{"compound": "CdCs2O3Zn", "space_group": "Pc, #7", "method": "PBEsol", "me* [mₑ]": 0.20}
{"compound": "MoW3S8", "space_group": "Imm2", "system": "-2% biaxial strain in the (010) plane", "method": "LDA", "remark": "doubtful", "me* [mₑ]": 0.43}
{"compound": "InAl2GaAs3Sb", "space_group": "P1", "method": "vdW-DF-cx", "me* [mₑ]": 0.05}
{"compound": "cubic perovskite KNiF3", "space_group": "Pm-3m", "method": "mBJ", "me* [mₑ]": 2.98}
{"compound": "tetragonal GeS2", "space_group": "I-42d", "system": "-1.5% biaxial strain in the (110) plane", "method": "PBEsol", "me* [mₑ]": 0.79}
{"compound": "O9Sr3Ti2Zr", "space_group": "Cmmm, #65", "system": "-2.25% (001) biaxial strain", "method": "LDA", "me* [mₑ]": 0.56}
{"compound": "Cd3MnTe4", "space_group": "Pmm2, #25", "method": "PBEsol", "me* [mₑ]": 0.13}
{"compound": "GaLu2O6Sc", "space_group": "P-6m2, #187", "system": "[11-20]–[1-100] shear strain: +1.5%", "method": "LDA", "me* [mₑ]": 0.84}
{"compound": "B2MgO6Sr2", "space_group": "C2/m, #12", "method": "WC", "me* [mₑ]": 0.47}
{"compound": "ordered In0.5Al0.5P", "space_group": "P-4m2, #115", "method": "WC", "me* [mₑ]": 0.21}
{"compound": "BaCu2O2", "space_group": "I4_1/amd, #141", "system": "-4.5% (100) biaxial strain", "method": "LDA+U", "me* [mₑ]": 0.32}
{"compound": "NaCl-type AgCl", "system": "uniaxially strained by -1.5% along [110]", "method": "PBEsol+D3", "me* [mₑ]": 0.25, "expt.": "unstrained AgCl (Fm-3m): electron mass 0.43 m_e"}
{"compound": "MgZn2O3", "space_group": "Imm2", "method": "LAK", "me* [mₑ]": 0.28}
{"compound": "δ-B2H8Mg", "system": "biaxially strained by +1% in the (100) plane, cell otherwise fixed", "method": "r2SCAN+D4", "me* [mₑ]": 0.60}
{"compound": "AlO3Sc", "space_group": "R32, #155", "method": "r2SCAN", "me* [mₑ]": 1.94}
{"compound": "hexagonal MoTe2", "system": "-0.75% (0001) biaxial strain", "method": "optB88-vdW", "me* [mₑ]": 0.54}
{"compound": "CO6Sn2", "space_group": "C222, #21", "method": "r2SCAN+D3(BJ)", "me* [mₑ]": 0.42}
{"compound": "MoS3SeW", "space_group": "P3m1, #156", "system": "uniaxially strained by +3% along [1-100]", "method": "LDA", "me* [mₑ]": 0.73}
{"compound": "alpha-OPb", "space_group": "P4/nmm, #129", "method": "r2SCAN+D3(BJ)", "me* [mₑ]": 0.33}
{"compound": "Cl2F2Ti", "space_group": "Cmmm, #65", "system": "biaxially strained by +1% in the (010) plane, cell otherwise fixed", "method": "LDA", "remark": "doubtful", "me* [mₑ]": 1.37}
{"compound": "MgZnIn4O8", "space_group": "F-43m", "method": "PBEsol", "me* [mₑ]": 0.20}
{"compound": "Al8As10GaIn", "space_group": "Cm, #8", "system": "-1% (100) biaxial strain", "method": "PBE", "me* [mₑ]": 0.09}
{"compound": "GeSi5N8", "space_group": "R-3m", "method": "r2SCAN", "me* [mₑ]": 0.33}
{"compound": "FeP2", "space_group": "Pnnm, #58", "system": "cell parameters taken from FeAs2", "method": "PBEsol", "remark": "doubtful: the gap is so narrow that the bands may be inverted", "me* [mₑ]": 1.44}